First-principles data

Compound; Symmetry; Method; Remark; Calculated band gap [eV]
HoNiSb2 (holmium nickel antimonide); P4/nmm; DFT-PBEsol; 4f levels left out; 0.00